DFT results

RbCrTeO<sub>6</sub> (space group P312) was studied in PBEsol (remark: without LO-TO splitting), where its highest-frequency Γ mode without LO–TO splitting equals 681 cm⁻¹.
LiCu<sub>2</sub>TaSeS<sub>3</sub> (space group Ima2) was studied in PBEsol, where its enthalpy of formation equals -0.77 eV per atom.
Within r2SCAN-L, In<sub>2</sub>AlN<sub>2</sub>As (space group Cm) is found to have a density of electronic states g(E) within roughly 0.2 eV on either side of the Fermi level of 0.162 states/eV per atom.
Within MACE-MPA-0+D3(BJ) (machine-learned potential), TeSeO<sub>4</sub> (space group Pmm2) is found to have a relative energy vs. Pmmn ordering of 1.437 meV atom⁻¹.
MgPd2O3 (space group C2/m) was studied in PET-OMat-S (machine-learned potential) (remark: without LO-TO splitting), where its highest-frequency Γ mode without LO–TO splitting equals 505 cm⁻¹.
Within PBEsol, MnCoAl (space group I4mm) is found to have a wavenumber of the lowest-lying optical phonon at the Brillouin zone centre (negative if imaginary) of 238.1 cm⁻¹.
Mo<sub>2</sub>TiZr<sub>2</sub>N<sub>5</sub> (space group R3m) was studied in MACE-MPA-0 (machine-learned potential), where its wavenumber of the lowest-lying optical phonon at the Brillouin zone centre (negative if imaginary) equals 71.62 cm⁻¹.
Within SCAN, In2AlPAs2 (space group P3m1) (at 3 GPa) is found to have a theoretical lowest direct band-gap energy E<sub>dir</sub> of 1.002 eV.